Crystal; Symmetry; System; Functional; Remark; Result
Cr3Si-type HgTi3; -; -; LAK; -; density of states N(E) averaged over approximately E_F ± 0.2 eV 0.688 states/eV per atom
O4TaV; #65; cell parameters taken from TaWO4; DFT (PBE); -; "density of states N(E) averaged over approximately E_F ± 0.2 eV 0.525 states/eV per atom; spin polarisation near the Fermi level 77.98 %"
LaGa2; P6/mmm; -0.5% biaxial strain in the (0001) plane; DFT (PBE); -; "density of states N(E) averaged over approximately E_F ± 0.2 eV 0.539 states/eV per atom; Fermi-surface average of v_F 4.708 10⁵ m/s; E_strain 0.747 meV atom⁻¹; half-trace of the in-plane stress tensor (compression negative) -0.869 GPa"
magnesium silicon arsenide; #166; (0001) plane strained biaxially by +3%; WC; -; "density of states N(E) averaged over approximately E_F ± 0.2 eV 0.506 states/eV per atom; Fermi-surface average of v_F 5.645 10⁵ m/s"
TaW; #65; +1% [010] uniaxial strain; PW91; -; "density of states N(E) averaged over approximately E_F ± 0.2 eV 0.746 states/eV per atom; Fermi-surface average of v_F 6.403 10⁵ m/s"
tin; #65; -; PBEsol+D3(BJ); doubtful: it relaxed to a cell whose proportions differ from the given one's by over 8%; "density of states N(E) averaged over approximately E_F ± 0.2 eV 0.513 states/eV per atom; Fermi-surface average of v_F 13.87 10⁵ m/s"
AlCoCu2; #71; (001) plane strained biaxially by -0.75%; DFT (PBEsol); -; "density of states N(E) averaged over approximately E_F ± 0.2 eV 0.670 states/eV per atom; Fermi-surface average of v_F 3.426 10⁵ m/s; E_strain 1.656 meV atom⁻¹; half-trace of the in-plane stress tensor (compression negative) -2.954 GPa"
CrCuTe2; #115; -; DFT (PBEsol); -; "density of states N(E) averaged over approximately E_F ± 0.2 eV 0.487 states/eV per atom; spin polarisation near the Fermi level 99.51 %; maximum site-projected spin moment 3.149 μB"
TaW4; #12; (001) plane strained biaxially by -2.4%; DFT (PBE); -; "density of states N(E) averaged over approximately E_F ± 0.2 eV 0.385 states/eV per atom; E_strain 29.50 meV atom⁻¹; half-trace of the in-plane stress tensor (compression negative) -11.87 GPa"
CaGa2C2; P2/m; -; r2SCAN+rVV10; -; density of states N(E) averaged over approximately E_F ± 0.2 eV 0.296 states/eV per atom
ordered W0.5Mo0.5N; #156; +1.5% [0001] uniaxial strain; DFT (PBE); -; "density of states N(E) averaged over approximately E_F ± 0.2 eV 0.683 states/eV per atom; E_strain 3.486 meV atom⁻¹; σ (uniaxial, tension positive) 6.552 GPa"
Fe5Pt; #164; -; r2SCAN meta-GGA; -; "density of states N(E) averaged over approximately E_F ± 0.2 eV 0.630 states/eV per atom; spin polarisation near the Fermi level -55.67 %; maximum site-projected spin moment 2.973 μB"